Simulation summary

1. TiBr4* → TiBr3* + Br* on Si-terminated C54-TiSi2(111) with 17.6 H/nm² preadsorbed, surface cell area 1.36 nm²: r2SCAN+rVV10//rev-vdW-DF2 (remark: the same calculation in rev-vdW-DF2 missed its lab check on clean surfaces' barriers; the layer has a lower arrangement that the search missed; the surface itself rearranges; the search may have missed a lower arrangement of the layer; may include a further rebuilding of the surface; it binds differently on the clean surface) difference in gas-referenced transition-state energy between the covered and clean surfaces (covered − clean) 0.90 eV
2. SiH3CH3* → SiH2CH3* + H* on Co/Si-terminated CoSi(100) with 1.3 iPr-amd per nm², 1.56 nm² cell, iPr-amd: N,N'-diisopropylacetamidinate: rev-vdW-DF2 (remark: this method missed its lab check on clean surfaces' barriers; the clean surface's cell may differ in width) difference in gas-referenced transition-state energy between the covered and clean surfaces (covered − clean) 0.07 eV
3. Co(CO)3(NO)_ad → Co(CO)3_ad + NO_ad on N-precovered CoSi2(111) (Si-term., 5.4 N_ad/nm²), surface cell area 1.12 nm²: optB88-vdW//rev-vdW-DF2 (remark: the same calculation in rev-vdW-DF2 missed its lab check on clean surfaces' barriers; the layer has a lower arrangement that the search missed; the barrier may be too high, as the path starts above the reactants' lowest state; the saddle has no imaginary mode on a rigid slab; the surface itself rearranges; the layer rearranges into a higher form than its reference, and a lower one may exist; may include a further rebuilding of the surface; the layer is metastable; the clean surface's value is doubtful; it binds differently on the clean surface) difference in gas-referenced transition-state energy between the covered and clean surfaces (covered − clean) -1.08 eV
4. reaction Ru(EtCp)(dmpd)* → Ru(dmpd)* + (EtCp)* on Ru(10-15) precovered with 1.2 (EtCp) per nm², 1.69 nm² cell, dmpd: 2,4-dimethylpentadienyl: optB88-vdW//rev-vdW-DF2 (remark: the same calculation in rev-vdW-DF2 missed its lab check on clean surfaces' barriers; the barrier may be far too high, as the path may not begin at the reactant's lowest pose; the saddle is mainly another motion than the bond's breaking; the clean surface's value is doubtful; it binds differently on the clean surface) difference in gas-referenced transition-state energy between the covered and clean surfaces (covered − clean) 1.54 eV